First-principles data

crystal, symmetry, method, elastic constant C44 [GPa], Poisson's ratio (Hill average), longitudinal speed of sound in a polycrystal [km/s], transverse speed of sound in a polycrystal [km/s], elastic Debye temperature [K]
rhombohedral CdAlAsS, R3m, PET-OMAD-S (machine-learned potential), 22.04, 0.321, 4.752, 2.439, 283.8
trigonal BaMgBiH, P3m1, MACE-MPA-0 (machine-learned potential), 23.71, 0.230, 3.098, 1.834, 200.6
tetragonal MgNbPt2, P4/mmm, PBEsol, 119.8, 0.270, 4.765, 2.673, 354.4
Ta4Mo, R-3m, SevenNet-l3i5 (machine-learned potential), 30.52, 0.434, 4.011, 1.365, 177.2
RbAlSi, P-6m2, PET-OMAD-S (machine-learned potential), 15.53, 0.188, 4.896, 3.034, 321.7
Ba4SiGe, R-3m, PET-OMAD-S (machine-learned potential), 16.04, 0.257, 2.594, 1.483, 142.2
tetragonal ordered Hf0.5Ti1.5P, I4mm, MACE-MPA-0 (machine-learned potential), 88.44, 0.264, 6.117, 3.466, 462.3
MgBeZn2Se4, P3m1, SevenNet-0 (machine-learned potential), 20.78, 0.324, 4.551, 2.321, 272.5
Sc2SbBi, P63/mmc, SevenNet-l3i5 (machine-learned potential), 38.48, 0.337, 3.524, 1.746, 195.6
SrAl2As2, P63/mmc, PET-OMAD-S (machine-learned potential), 40.13, 0.216, 5.242, 3.156, 358.4
tetragonal Ba2Ca2P2O, I4/mmm, MACE-MPA-0 (machine-learned potential), 23.78, 0.223, 4.670, 2.788, 309.7
trigonal BaPtSO6, P312, PET-OMat-S (machine-learned potential), 33.34, 0.323, 5.204, 2.662, 368.8
tetragonal SrTiPt2Sn, I-4m2, PET-MAD-S 1.6 (machine-learned potential), 32.13, 0.354, 3.828, 1.817, 218.1
trigonal BaZrSb2O8, P-3m1, SevenNet-l3i5 (machine-learned potential), 14.77, 0.340, 4.103, 2.022, 253.2
hexagonal TaZrN2, P-62m, PET-OMAD-S (machine-learned potential), 136.2, 0.250, 6.670, 3.850, 567.3
Ta3NbMo2, P4/mmm, SevenNet-0 (machine-learned potential), 26.80, 0.433, 4.551, 1.561, 203.9
tetragonal AuCuIn2Te4, I-42m, PET-OMat-S (machine-learned potential), 23.16, 0.330, 3.164, 1.594, 166.3
BaSrCu2Zn2, P-3m1, HSE06, 7.40, 0.430, 2.781, 0.974, 111.2
tetragonal Au2PtIn, I4/mmm, PET-MAD-S 1.6 (machine-learned potential), 20.77, 0.408, 3.124, 1.230, 159.2
trigonal HfNb3CN3, P3m1, SevenNet-l3i5 (machine-learned potential), 127.9, 0.309, 7.144, 3.753, 555.2
trigonal MgPb3Sn2Se6, P3m1, PBEsol, 44.68, 0.275, 3.666, 2.043, 227.5
tetragonal Ni2AgAl3, P4/mmm, PET-OMat-S (machine-learned potential), 68.95, 0.324, 5.650, 2.886, 404.4
hexagonal Zr4ZnSnC2, P-6m2, MACE-MPA-0 (machine-learned potential), 62.12, 0.261, 5.559, 3.160, 402.4
SrPbS2O8, P-3m1, MACE-MPA-0 (machine-learned potential), 19.61, 0.376, 3.828, 1.708, 224.5